Calculated properties

DFT-r2SCAN predicts that ThSi2-type barium digermanide (I4$_{1}$/amd) has a plasma energy of 2.7 eV, a root mean square Fermi speed of 0.45 ×10⁶ m/s, a coupling weighted logarithmic mean phonon energy of 10 meV, a coupling weighted root mean square phonon energy of 12 meV, a lambda times mean square phonon energy of 130 meV² and a phonon energy below which half of lambda lies of 9.5 meV.